Computed values

## intermetallic IrCo2(11-20) surface in P-6m2, 5.2 Å film
r2SCAN meta-GGA results
remark: not the ground state
computed band gap: 0.0 eV